[DFT-PBEsol] trigonal Au2ScYGe2 (P3m1, No. 156), +1.6% equibiaxial strain in (0001): average volume per atom = 19.6 A^3/atom
[DFT-PBEsol] monoclinic CsBr2 (C2/m, No. 12): theoretical Eg = 2.07 eV
[vdW-DF2] Ca2SrCl6 (P-62m): average volume per atom = 25.1 A^3/atom
[MACE-MPA-0 (machine-learned potential)] monoclinic ordered HgS0.75Te0.125Se0.125 (Pm, No. 6): wavenumber of the lowest-lying optical phonon at the Brillouin zone centre (negative if imaginary) = 19.89 cm-1